DFT results

Formula	Symmetry	Method	Result
Mg4Pd2Zn	No. 123	r2SCAN	interband ε2 (0.5 eV) 57; interband ε2 (0.75 eV) 48; interband ε2 (1 eV) 38; interband ε2 (1.25 eV) 24; interband ε2 (1.5 eV) 15; interband ε2 (2 eV) 9.1
Rb2Be3Se4	No. 72	r2SCAN	electron density of states mass 0.47 m_e; effective density of conduction states at 300 K 8e+18 per cm³; distance to the next conduction band 0.52 eV; hole mass 1.6 m_e; hole density of states mass 2.8 m_e; effective density of valence states at 300 K 1.2e+20 per cm³
Sc5Se2	No. 15	r2SCAN	mean Bader charge (Sc) 0.73 e; mean Bader charge (Se) -1.84 e
Ir5Zn2GeB2	No. 127	r2SCAN	volume 12.7 Å³ per atom
WCo2Ni6	No. 12	r2SCAN	states at Fermi level with spin-orbit coupling 0.97 per eV per atom; cohesive energy with spin-orbit coupling 4.86 eV/atom
KNp(SO4)2	No. 2	r2SCAN	nearest neighbours (S–O) 1.47 Å; nearest neighbours (Np–O) 2.45 Å; nearest neighbours (K–O) 2.67 Å
MgFe2Pd9	No. 123	r2SCAN	energy of formation -0.26 eV per atom
La2CuAu3Zn4	No. 115	r2SCAN	unscreened plasma energy of free electrons 4.54 eV; least unscreened plasma energy over polarisations 3.58 eV; lowest plasmon 11.45 eV; plasmonic quality −ε1/ε2 at 633 nm 0.84; sunlight absorbed by an opaque piece 30 %; daylight through a 10 nm film 35 %
CsSrRhF6	No. 74	r2SCAN	r2SCAN gap without the coupling 1.50 eV
YTa3N6	No. 11	r²SCAN shifted to the HSE06 gap	refractive index at long wavelengths 3.23; electronic permittivity 10.5; refractive index at 589 nm 3.70; birefringence at long wavelengths 0.220; birefringence at 589 nm 0.480; onset of direct absorption at 1 per μm 1.56 eV
Mg2Pt3Ge	No. 166	r2SCAN	bulk modulus 158 GPa
Ni2AgZn9	P4/mmm	r2SCAN	states at the Fermi level per eV per atom of its element (Ni 3d) 0.49; states at the Fermi level per eV per atom of its element (Ag 4d) 0.027; states at the Fermi level per eV per atom of its element (Zn 3d) 0.006
CaIrZn3	No. 129	r2SCAN	plasma frequency 3.96 eV; rms Fermi velocity 5.29 ×10⁵ m/s; resistivity times mean free path 17.7 ×10⁻¹⁶ Ω m²; lowest plasma frequency 3.94 eV; highest plasma frequency 3.97 eV; resistivity times mean free path along best axis 14.4 ×10⁻¹⁶ Ω m²
LiCu2F5	No. 63	r2SCAN	volume 11.9 Å³ per atom
GdBiO4	No. 14	r2SCAN	electron density of states mass 0.44 m_e; effective density of conduction states at 300 K 7.4e+18 per cm³; distance to the next conduction band of its spin 1.26 eV; hole mass 5.4 m_e; hole density of states mass 7.9 m_e; effective density of valence states at 300 K 5.5e+20 per cm³
Mg2Pt2Al3	No. 12	r2SCAN	nearest neighbours (Pt–Al) 2.50 Å; nearest neighbours (Mg–Pt) 2.70 Å